Computed values

According to PET-MAD-S 1.6 (machine-learned potential), Zn3PbSn2As3P3 [Pmm2] has a mixing enthalpy with respect to P4̄m2 Zn₃PbSn₂P₆ and P4̄m2 Zn₃PbSn₂As₆ of 3.264 meV atom⁻¹.